Simulation summary

compound & symmetry & observed & theory & result \\
\hline
SbO(PO$_4$) & P4/n & - & r²SCAN+rVV10 & density 5.08 g/cm³; energy above competing phases 29 meV/atom; cohesive energy 4.90 eV/atom \\
Cu$_2$VO$_4$ & I4$_1$/amd & - & r²SCAN+U & density 5.13 g/cm³; energy above competing phases 5 meV/atom; states at Fermi level 0.33 per eV per atom \\
TmCuO$_2$ & Pnnm & - & r²SCAN & density 8.73 g/cm³; energy above competing phases 175 meV/atom \\
Co$_6$O$_7$(OH)$_5$ & P2$_1$/m & - & r²SCAN+U & density 5.33 g/cm³; energy above competing phases 25 meV/atom \\
Ag$_2$MgSiS$_4$ & I-4 & - & r²SCAN & density 3.80 g/cm³; energy above competing phases 5 meV/atom; cohesive energy 3.77 eV/atom \\
Ag12Mo4O17 & P2/m & - & r²SCAN+U & density 6.57 g/cm³; energy above competing phases 28 meV/atom \\
MnHf(BO3)2 & R-3 & - & r²SCAN+U & density 5.65 g/cm³; energy above competing phases -1 meV/atom \\
MnTi$_2$N$_3$ & P-3m1 & - & r²SCAN & density 5.61 g/cm³; cohesive energy 5.97 eV/atom; states at Fermi level 0.37 per eV per atom \\
Hg8GaGe2AsTe16 & P-4 & - & r²SCAN+rVV10 & density 7.19 g/cm³; energy above competing phases 27 meV/atom; cohesive energy 2.27 eV/atom \\
FeSi22O44(PO4) & P1 & - & r²SCAN & density 2.68 g/cm³; energy above competing phases 29 meV/atom; cohesive energy 6.35 eV/atom \\
Ta7Se4S9 & R3 & - & r²SCAN+rVV10 & density 8.02 g/cm³; energy above competing phases 2 meV/atom; cohesive energy 6.00 eV/atom; states at Fermi level 0.31 per eV per atom \\
Ti$_6$O$_{11}$ & C2/m & Ti6O11 (P-1): cohesive energy 6.5652 eV per atom (0 K) & r²SCAN & density 3.80 g/cm³; energy above competing phases 16 meV/atom; cohesive energy 6.76 eV/atom; states at Fermi level 0.20 per eV per atom \\
Hf$_3$Cu$_2$Ga & Fd-3m & - & r²SCAN & density 12.00 g/cm³; energy above competing phases 69 meV/atom; cohesive energy 5.26 eV/atom; states at Fermi level 0.62 per eV per atom \\
BiTcO$_5$ & P-1 & - & rev-vdW-DF2 & density 5.64 g/cm³ \\
TlY$_2$Pa$_3$O$_{12}$ & P-3m1 & - & r²SCAN & density 8.93 g/cm³; energy above competing phases 14 meV/atom; cohesive energy 7.02 eV/atom \\
ThHf$_2$N$_2$ & R-3m & - & r²SCAN & density 12.67 g/cm³; energy above competing phases 93 meV/atom; cohesive energy 7.09 eV/atom; states at Fermi level 0.61 per eV per atom \\